Computed values

At the r2SCAN molecular dynamics level, one impact of a neutral 15 eV Ar atom on amorphous InGaZnO₄ (bare surface) (incident along the normal, on a line that passes 0.86 Å from O 2.0 Å below the top and 1.02 Å from Zn 2.0 Å below the top, slab at 0 K, depths below the host's highest atom, negative above it) (remark: one trajectory, not a mean; a learned potential made the glass) shows an instantaneous separation r between the projectile and its nearest neighbour at 1.3 fs of 3.87 Å, an instantaneous separation r between the projectile and its nearest neighbour at 8.9 fs of 3.24 Å, an instantaneous separation r between the projectile and its nearest neighbour at 16.6 fs of 2.63 Å, an instantaneous separation r between the projectile and its nearest neighbour at 24.4 fs of 2.08 Å, an instantaneous separation r between the projectile and its nearest neighbour at 34.2 fs of 1.66 Å and an instantaneous separation r between the projectile and its nearest neighbour at 38.6 fs of 1.72 Å.

According to r2SCAN with semicore states, the 24 Zn atoms in amorphous indium gallium zinc oxide with an atomic ratio of In:Ga:Zn = 1:3:2 (defect-free, quenched sample 8) (remark: such values missed their lab check; a learned potential made the glass) has a ⁶⁷Zn C_Q magnitude averaged over all sites of 21.4 MHz, a mean zinc-67 quadrupolar coupling magnitude C_Q for the 19 atoms with 4 oxygen nearest neighbours of 19.3 MHz and a mean zinc-67 quadrupolar coupling magnitude C_Q for the 3 atoms with 5 oxygen nearest neighbours of 16.6 MHz.

According to RPBE-D3//r2SCAN+rVV10, CoCp(CO)2 adsorbed on chlorinated rutile TiO2(110), with 2.6 terminal Cl and 2.6 bridging Cl per nm² (coverage 0.87 per nm², intact) (remark: not checked against measurements; depends on the slab's thickness) has an adsorption energy, negative when adsorption is favourable of -0.83 eV.

At the rev-vdW-DF2 level, AlH(CH₃)₂ adsorbed on the N(CH₃)₂-precovered (4.3 nm⁻²), Al/Sc-terminated Al₃Sc(111) surface (1.16 nm² cell) (remark: this method missed its lab check on clean surfaces; an adsorbed state may be short-lived; it binds differently on the clean surface) shows a change in adsorption energy relative to the clean surface (positive = weaker binding) of 0.07 eV.

At the binary-encounter-Bethe (BEB) theory on Hartree-Fock orbitals with an ωB97M-V threshold level, gaseous GeH(OMe)3 (name: trimethoxygermane) (remark: this method missed its lab check) shows a maximum total EI cross section of 15.5 Å².

According to ωB97X-D3(BJ), the activated complex in the gas-phase protolytic reaction between GeCl₄ and (CH₃)₃CNH₂ that yields GeCl₃NHC(CH₃)₃ and HCl (singlet path) has a r(Ge–Cl) for the bond being broken of 3.11 Å, a Ge–Cl Mayer BO (bond being broken) of 0.23, a r(H–N) for the bond being broken of 1.12 Å, a H–N Mayer BO (bond being broken) of 0.66, an incipient Ge–N bond distance of 1.91 Å and a forming-bond Ge-N Mayer BO of 0.81.

According to DD-RSH-CAM, an O interstitial defect (Oᵢ) in ordered In₀.₂₅Al₀.₇₅As in P-43m (an ordered alloy) (remark: a lower state may be missing; a charge may not be stable; this method missed its lab check) has a trap level Et − Ev (0/2+) of 0.03 eV and a trap depth Ec − Et (0/2+) of 2.22 eV.

At the r2SCAN+rVV10 level, the etch step *GaF + F2(g) → *GaF-F + F (on 1 As), where F is shared with Ga (F2 splitting its F-F bond; once the site has reacted with 1 F2) on clean GaAs(110) surface (1.35 nm² cell) shows a change in outward dipole moment per cell from the initial surface to the adsorbed products of -0.14 e Å.

At the CCSD(T)//ωB97X-D3(BJ) level, the gas-phase dissociative ionization e⁻ + Ru(OMe)3 → Ru(OMe)2⁺ + OCH3 + 2 e⁻ (remark: not checked against measurements; a ground state's spin is unsure) shows a thermodynamic threshold (T = 0 K) of 10.44 eV.

According to PBE0-D3(BJ)/SMD//B3LYP-D4, the Si–N scission of a water-solvated silicon nitride cluster (Si(OH)₃-NHSiH₃) by H₃PO₄ in combination with the H₃O⁺ cation (3 further explicit waters, etchant at 1 mol/L, its parts already together, associative path) (remark: this method missed its lab check; ωB97M-V's Si-N barriers are far below those from measured etch rates) has a Gibbs free energy barrier at 25 °C (largest rise from the reactants or any preceding minimum) of 36.7 kJ mol⁻¹ and a log10 k (Eyring, per bond, k in s⁻¹, 25 °C, 1 M preassociated etchant) of 6.4.

According to RPBE//rev-vdW-DF2, the dissociation of adsorbed HCOOH into COOH* and H* on Ru(0001) bearing 1.3 2,3-dimethyl-1,3-butadiene per nm² (1.59 nm² cell, dmbd: 2,3-dimethylbutadiene) (remark: the clean surface's cell may differ in width) has a change in transition-state energy from the clean surface, with both energies relative to the gas of 0.12 eV.

According to r2SCAN-D4/SMD//B3LYP-D4, the aqueous oxidation of the Ge-Ge bond of Ge(GeH3)(OH)2-GeH3 (a cluster model of germanium) by H2SO5 (3 further explicit waters, etchant at 1 mol/L, its parts already together, multistep oxidation) (remark: this method missed its lab check; the change with temperature is unreliable; ωB97M-V's barriers for Ge and SiGe are far above those from measured etch rates) has a log10 k (Eyring, per bond, k in s⁻¹, 80 °C, 1 M preassociated etchant) of 3.1 and a log10 k (Eyring, per bond, k in s⁻¹, 130 °C, 1 M preassociated etchant) of 3.3.

At the RPBE-D3(0) on r2SCAN+rVV10 geometries level, one O atom on free-standing monolayer 1H-MoS2 with two S vacancies, one in each face and as close as they can be (at the transition state for passing through) (remark: bonds of the sheet break open) shows a total magnetic moment μ_tot (spin contribution) of 2 μ_B.

At the r2SCAN+rVV10 level, the etch step (*O)SiF3 + HCl(g) + H2O(g) → *OH + H2O(g) + SiClF3(g) (HCl breaking the last Si-O back bond, with H2O as the proton's relay; once the site has reacted with 2 HF) on (101) surface of α-cristobalite SiO₂ with a single-silanol density of 4.9 nm⁻² (1.63 nm² cell) (remark: this method missed its lab check on barriers; a higher saddle may lie on the way; the saddle covers only a later part of the step; the saddle may be that of another motion) shows a transition-state energy relative to the separated reactants of -0.09 eV.

According to r2SCAN+rVV10, one triplet O2 molecule in non-crystalline HfAl₂O₅ (at one cell's bottleneck, in a ring of 4 Al, 1 Hf and 5 O atoms, centred 1.74 Å from the nearest atom of the undisturbed glass, closest contact O to O 2.27 Å, at the transition state) (remark: a learned potential made the glass; the search can miss sites where the gas takes an electron or reacts; for the intact gas, which may also react with the glass) has a net Bader charge on the molecule of -0.28 e, a guest-to-free-molecule spin moment ratio of 0.86, an intramolecular bond length of 1.251 Å, a largest single-atom displacement of the glass network of 0.53 Å and an E_strain (glass) of 1.17 eV.

According to r2SCAN+rVV10//rev-vdW-DF2, H* on Mo(321) with 1.8 pre-adsorbed C₆H₆* per nm² (1.67 nm² cell) (remark: the same calculation in rev-vdW-DF2 missed its lab check on clean surfaces; the clean surface's cell may differ in width) has a change in adsorption energy relative to the clean surface (positive = weaker binding) of 0.07 eV.